single F-for-O substitution in a low-density model of amorphous InGaZnO4 at 5.24 g/cm³, at an O site originally bonded to Ga at 1.86 Å, Ga at 1.90 Å, Zn at 2.03 Å, Zn at 2.27 Å; DD-PBE0 (remark: a learned potential made the glass; not checked against measurements; one site in one model; the ion has left its site, so it's more like an interstitial near a neutral vacancy); (-1/+1) level's depth below the conduction band minimum 0.10 eV